Calculations on the (101) surface of Y2GeP in Cmcm with r²SCAN yield a surface energy γ of 0.88 J m⁻².
Calculations on CaGa₂Te₄ in #66 with r²SCAN yield a D_calc of 5.13 g cm⁻³, a signed distance to the hull of all other phases (positive above) of 28 meV atom⁻¹ and a cohesive energy of the solid of 3.22 eV/atom.
With r²SCAN, we obtain for Li₄TiS₄ in #121 a calculated lowest direct bandgap of 3.17 eV.
Calculations on Ba₂GeSi₃O₁₀ in #4 with a fit to the RPA's screening (on r2SCAN's bands) yield a screening parameter of 1.36 Å⁻¹.
With r2SCANh, we obtain for Tl₃TaO₄ in #173 an electronic contribution to the dielectric constant of 3.70, a frequency of the softest optical mode at the Brillouin-zone center of 23 cm-1 and a highest Γ-point phonon frequency including LO–TO splitting of 848 cm-1.
Calculations on MgTi₂O₂(PO₄)₂ in #14 with r2SCAN+U yield an E_form of -2.98 eV/atom.
With HSE06, we obtain for wurtzite-derived orthorhombic zinc tin nitride in #33 a lattice thermal conductivity along the most conductive direction at 300 K from the Boltzmann transport equation with HSE06 of 47.87 W/(m K) and a κL enhancement of the isotopically pure crystal over natural abundance at 300 K in HSE06 of 15.2 %.
Calculations on the (001) face of Cu₃Ga₃SnSe₈ in #81 with r²SCAN yield a surface energy γ of 0.52 J m⁻².